Computed values

At the r2SCAN+rVV10 shifted to the HSE06 gap level, CsP₇ (Pbcm) shows a refractive index n (λ → ∞) of 2.60, an ε_inf of 6.78, a n(589 nm) of 2.83, a long-wavelength refractive-index anisotropy of 0.189, a birefringence Δn at 589 nm of 0.306 and a direct-transition absorption onset at α = 1 × 10⁴ cm⁻¹ of 2.69 eV.
According to r2SCAN+rVV10 shifted to the HSE06 gap, C₁₉H₁₄Cl₂O₃ (P2₁) has a refractive index n (λ → ∞) of 1.76, an ε_inf of 3.10, a n(589 nm) of 1.81, a long-wavelength refractive-index anisotropy of 0.238, a birefringence Δn at 589 nm of 0.270 and a V_d of 24.
According to r2SCAN+rVV10 shifted to the HSE06 gap, Ag₂SnSe₂S (Cmc2₁) has a refractive index n (λ → ∞) of 2.90, an ε_inf of 8.39, a n(589 nm) of 2.95, a long-wavelength refractive-index anisotropy of 0.072, a birefringence Δn at 589 nm of 0.786 and a direct-transition absorption onset at α = 1 × 10⁴ cm⁻¹ of 0.90 eV.
At the r2SCAN+rVV10 shifted to the HSE06 gap level, C₄H₇N₇O₄ (P1̄) shows a refractive index n (λ → ∞) of 1.78, an ε_inf of 3.16, a n(589 nm) of 1.86, a long-wavelength refractive-index anisotropy of 0.315, a birefringence Δn at 589 nm of 0.434 and a V_d of 7.7.
At the r2SCAN+rVV10 shifted to the HSE06 gap level, K₃Sc₃NpS₈ (R3̄m) shows a refractive index n (λ → ∞) of 2.14, an ε_inf of 4.59, a n(589 nm) of 2.22, a long-wavelength refractive-index anisotropy of 0.164, a birefringence Δn at 589 nm of 0.198 and a V_d of 19.
At the r2SCAN shifted to the HSE06 gap level, V2WO8 (Cm) shows a refractive index n (λ → ∞) of 2.28, an ε_inf of 5.20, a n(589 nm) of 2.40, a long-wavelength refractive-index anisotropy of 0.111, a birefringence Δn at 589 nm of 0.172 and a V_d of 14.
At the r2SCAN+U shifted to the HSE06 gap level, Mn2O3F (Cmcm) shows a refractive index n (λ → ∞) of 2.62, an ε_inf of 6.85, a n(589 nm) of 3.25, a long-wavelength refractive-index anisotropy of 0.154, a birefringence Δn at 589 nm of 0.307 and a direct-transition absorption onset at α = 1 × 10⁴ cm⁻¹ of 2.02 eV.
At the r2SCAN+rVV10 shifted to the HSE06 gap level, Rb3TbY2Te6 (C2/m) shows a refractive index n (λ → ∞) of 2.45, an ε_inf of 6.02, a n(589 nm) of 2.73, a long-wavelength refractive-index anisotropy of 0.142, a birefringence Δn at 589 nm of 0.253 and a direct-transition absorption onset at α = 1 × 10⁴ cm⁻¹ of 2.93 eV.
At the r2SCAN+U shifted to the HSE06 gap level, TlBi₂CrO₆ (R3) shows a refractive index n (λ → ∞) of 2.44, an ε_inf of 5.96, a n(589 nm) of 2.59, a long-wavelength refractive-index anisotropy of 0.074, a birefringence Δn at 589 nm of 0.089 and a direct-transition absorption onset at α = 1 × 10⁴ cm⁻¹ of 2.66 eV.
According to r2SCAN+rVV10 shifted to the HSE06 gap, Sr₆As₂PI₃ (C2/m) has a refractive index n (λ → ∞) of 2.33, an ε_inf of 5.41, a n(589 nm) of 2.60, a long-wavelength refractive-index anisotropy of 0.003, a birefringence Δn at 589 nm of 0.066 and a direct-transition absorption onset at α = 1 × 10⁴ cm⁻¹ of 2.31 eV.
At the r2SCAN shifted to the HSE06 gap level, HgZnP₂O₇ (C2) shows a refractive index n (λ → ∞) of 1.77, an ε_inf of 3.15, a n(589 nm) of 1.80, a long-wavelength refractive-index anisotropy of 0.067, a birefringence Δn at 589 nm of 0.073 and a V_d of 49.
According to r2SCAN shifted to the HSE06 gap, Gd₂Zr₂O₇ (gadolinium zirconate) (P2₁/c) has a refractive index n (λ → ∞) of 2.03, an ε_inf of 4.12, a n(589 nm) of 2.07, a long-wavelength refractive-index anisotropy of 0.031, a birefringence Δn at 589 nm of 0.033 and a V_d of 40.
According to r2SCAN+rVV10 shifted to the HSE06 gap, Ba₂MgAs₂ (P2₁/c) has a refractive index n (λ → ∞) of 2.85, an ε_inf of 8.11, a n(589 nm) of 3.60, a long-wavelength refractive-index anisotropy of 0.088, a birefringence Δn at 589 nm of 0.370 and a direct-transition absorption onset at α = 1 × 10⁴ cm⁻¹ of 2.09 eV.
According to r2SCAN+rVV10 shifted to the HSE06 gap, C₁₂H₈ClFN₄O₇ (P1̄) has a refractive index n (λ → ∞) of 1.88, an ε_inf of 3.54, a n(589 nm) of 1.99, a long-wavelength refractive-index anisotropy of 0.577, a birefringence Δn at 589 nm of 0.698 and a V_d of 8.5.
At the r2SCAN shifted to the HSE06 gap level, AgSe (P1̄) shows a refractive index n (λ → ∞) of 3.37, an ε_inf of 11.3, a n(589 nm) of 3.56, a long-wavelength refractive-index anisotropy of 0.939, a birefringence Δn at 589 nm of 1.669 and a direct-transition absorption onset at α = 1 × 10⁴ cm⁻¹ of 0.86 eV.
According to r2SCAN shifted to the HSE06 gap, Li3AlGeO5 (Pna21) has a refractive index n (λ → ∞) of 1.64, an ε_inf of 2.69, a n(589 nm) of 1.66, a long-wavelength refractive-index anisotropy of 0.007, a birefringence Δn at 589 nm of 0.007 and a V_d of 59.
According to r2SCAN+rVV10 shifted to the HSE06 gap, AgGa5Se8 (P-42m) has a refractive index n (λ → ∞) of 2.65, an ε_inf of 7.02, a n(589 nm) of 2.92, a long-wavelength refractive-index anisotropy of 0.035, a birefringence Δn at 589 nm of 0.094 and a direct-transition absorption onset at α = 1 × 10⁴ cm⁻¹ of 1.78 eV.
At the r2SCAN shifted to the HSE06 gap+SOC level, K₃Bi₂(PO₄)₃ (C2/c) shows a refractive index n (λ → ∞) of 1.82, an ε_inf of 3.30, a n(589 nm) of 1.85, a long-wavelength refractive-index anisotropy of 0.017, a birefringence Δn at 589 nm of 0.018 and a V_d of 30.
According to r2SCAN shifted to the HSE06 gap, PbBPO₅ (lead borophosphate) (P3₁21) has a refractive index n (λ → ∞) of 1.83, an ε_inf of 3.36, a n(589 nm) of 1.86, a long-wavelength refractive-index anisotropy of 0.028, a birefringence Δn at 589 nm of 0.030 and a V_d of 47.
At the r2SCAN+rVV10 shifted to the HSE06 gap level, C₃₀H₂₄MnN₄O₈ (P1̄) shows a refractive index n (λ → ∞) of 1.78, an ε_inf of 3.18, a n(589 nm) of 1.84, a long-wavelength refractive-index anisotropy of 0.452, a birefringence Δn at 589 nm of 0.512 and a direct-transition absorption onset at α = 1 × 10⁴ cm⁻¹ of 2.59 eV.
According to r2SCAN+U shifted to the HSE06 gap, Li₃V₂O₂(PO₄)₂ (P1̄) has a refractive index n (λ → ∞) of 1.97, an ε_inf of 3.88, a n(589 nm) of 2.29, a long-wavelength refractive-index anisotropy of 0.516, a birefringence Δn at 589 nm of 1.181 and a direct-transition absorption onset at α = 1 × 10⁴ cm⁻¹ of 2.34 eV.
At the r2SCAN+rVV10 shifted to the HSE06 gap level, ordered Rb₁.₅K₀.₅AuAs (Pm) shows a refractive index n (λ → ∞) of 2.61, an ε_inf of 6.83, a n(589 nm) of 3.22, a long-wavelength refractive-index anisotropy of 0.538, a birefringence Δn at 589 nm of 0.860 and a direct-transition absorption onset at α = 1 × 10⁴ cm⁻¹ of 2.01 eV.
At the r2SCAN shifted to the HSE06 gap level, K₃Gd(PO₄)₂ (P2₁/m) shows a refractive index n (λ → ∞) of 1.61, an ε_inf of 2.59, a n(589 nm) of 1.62, a long-wavelength refractive-index anisotropy of 0.011, a birefringence Δn at 589 nm of 0.012 and a V_d of 86.
According to r2SCAN shifted to the HSE06 gap, AgSO₄·H₂O (P1̄) has a refractive index n (λ → ∞) of 1.93, an ε_inf of 3.73, a n(589 nm) of 2.37, a long-wavelength refractive-index anisotropy of 0.294, a birefringence Δn at 589 nm of 0.938 and a direct-transition absorption onset at α = 1 × 10⁴ cm⁻¹ of 2.21 eV.